When LiAg4F5 [I4/m] is calculated with r2SCAN meta-GGA (remark: doubtful), the hole effective mass m<sub>h</sub>* harmonically averaged over directions is 2.170 m₀. We ran r2SCAN meta-GGA on Mg<sub>3</sub>Ca<sub>3</sub>N<sub>4</sub> [C2] (remark: doubtful) and found that its hole effective mass m<sub>h</sub>* harmonically averaged over directions is 0.859 m₀.